Formula, Symmetry, System, Method, Remark, Formation energy [eV]
Zr2TiAl3, P63/mmc, "neutral titanium-site vacancy, 36-atom cell, from the pure elements", r2SCAN+SOC, doubtful: it includes the strain energy of another functional's geometry, 1.35